Q: What does PBEsol give for ordered Mg0.2Cd0.8Se in I-4m2 (-1% uniaxial strain parallel to [110])?
A: The mean transverse strain is 0.424 %.

Task: estimate the PBEsol result for zirconium molybdenum aluminum nitride (Zr3Mo2AlN6) in P3m1 (-1.5% uniaxial strain parallel to [0001]).
Answer: mean transverse strain 0.436 %

Q: What does PBEsol give for indium telluride (In2Te5) in I4/m (+0.75% uniaxial strain parallel to [001])?
A: The mean transverse strain is -0.128 %.

Q: What does PBEsol give for ordered Cd0.5Zn0.5Te in P3m1 (-1.5% uniaxial strain parallel to [11-20])?
A: The mean transverse strain is 0.451 %.

Task: estimate the rev-vdW-DF2 result for vanadium tin sulfide (VSn2S6) in P-3m1 (+3% uniaxial strain parallel to [0001]).
Answer: mean transverse strain -0.247 %

Task: estimate the PBEsol result for ordered AlAs0.5Sb0.5 in P-4m2 (+2% uniaxial strain parallel to [110]).
Answer: mean transverse strain -0.646 %

Q: What does rVV10 give for ScVBr6 in P-31m (+1% uniaxial strain along [1-100])?
A: The mean transverse strain is -0.169 %.

Q: What does PBE+D3(BJ) give for V2Sn2S7Se in P3m1 (+1% uniaxial strain along [11-20])?
A: The mean transverse strain is -0.360 %.

Task: estimate the PBE result for intermetallic AlSn in P-6m2 (-3% uniaxial strain parallel to [0001]).
Answer: mean transverse strain 0.903 %

Q: What does PBE give for intermetallic Mn2AuZn in P4/mmm (-0.75% uniaxial strain parallel to [001])?
A: The mean transverse strain is 0.338 %.

Q: What does PBE give for cobalt nickel silicide (CoNiSi4) in R-3m (-2.4% uniaxial strain parallel to [0001])?
A: The mean transverse strain is 0.592 %.

Q: What does PBEsol give for delta′-NbN in P63/mmc (+2% uniaxial strain along [0001])?
A: The mean transverse strain is -0.407 %.

Task: estimate the PBE result for Y3Si6N11 in P4bm (+1% uniaxial strain parallel to [001]).
Answer: mean transverse strain -0.137 %

Task: estimate the PBEsol result for magnesium tin arsenide (MgSnAs2) in R3m (-1.5% uniaxial strain parallel to [0001]).
Answer: mean transverse strain 0.327 %

Task: estimate the PBEsol result for magnesium zinc oxide (Mg2ZnO3) in P-3m1 (-1.5% uniaxial strain parallel to [0001]).
Answer: mean transverse strain 0.330 %

Task: estimate the PBE result for Fe3SSe2 in P-6m2 (-2.4% uniaxial strain parallel to [1-100]).
Answer: mean transverse strain 0.191 %